Calculated properties

crystal & case & theory & remark & electron affinity [eV] \\
\hline
Ga2SeS & sheet & PBE+D3 & doubtful & 4.02 \\
InGaSSe & nanosheet, +2% uniaxial strain along a shortest lattice vector & r²SCAN & - & 4.61 \\
MoTe4Br & sheet, -1% uniaxial strain in its plane, at right angles to a shortest lattice vector & GGA-PBE & - & 4.05 \\
InSbTe$_3$ & nanosheet & GGA-PBEsol & doubtful & 4.96 \\
WSSe & nanosheet & HSE & doubtful: the step to a band edge, which was taken from another method's bands, may not hold here & 3.04 \\
BiSbTe$_3$ & nanosheet & r²SCAN & doubtful & 4.37 \\
SnGeSb4Se8 & sheet & PBE+D3(BJ) & doubtful & 5.37 \\
PbCl2 & sheet & GGA-PBE & - & 4.30 \\
CdCl2 & sheet, +0.8% biaxial strain in its plane & GGA-PBE & - & 4.28 \\
MoS$_2$ & nanosheet & GGA-PBE & - & 4.30 \\
SnPtSe$_4$ & nanosheet, +1.2% uniaxial strain in its plane, at right angles to a shortest lattice vector & GGA-PBE & - & 4.64 \\
Ge$_2$SSe & nanosheet, +1% biaxial strain in its plane & PBE+SOC & - & 3.36 \\
Si$_2$AsP & nanosheet, +2% biaxial strain in its plane & GGA-PBEsol & doubtful & 4.09 \\
WMo$_2$S$_6$ & nanosheet & revPBE & - & 3.92 \\
MoO$_3$ & nanosheet, +1.5% biaxial strain in its plane & PBE+SOC & - & 6.43 \\
SnI$_2$ & nanosheet & PBE+D2 & - & 3.75 \\
MoSe$_2$ & nanosheet & HSE & - & 3.76 \\
HfS2 & sheet, on the lattice of PtS2 & GGA-PBEsol & - & 5.26 \\
Sn$_2$SSe$_3$ & nanosheet & DFT-LDA & doubtful & 5.61 \\
HfSnS$_4$ & nanosheet & GGA-PBE & - & 6.25 \\
MgPbO2 & sheet & PBE+D3 & doubtful & 1.34 \\
SnSSe & nanosheet & GGA-PBEsol & doubtful & 5.28 \\
W$_3$S$_4$Se$_2$ & nanosheet, -3% uniaxial strain along a shortest lattice vector & GGA-PBEsol & doubtful & 3.43 \\
Sb$_2$S$_3$ & nanosheet, -1.6% uniaxial strain along a shortest lattice vector & HSE06@PBE & - & 4.91 \\